barium calcium chromium oxide BaCaCr2O6 (P4/mmm), spins alternating (001) planes
functional: DFT (PBE)
net spin moment: 0.00 μB per atom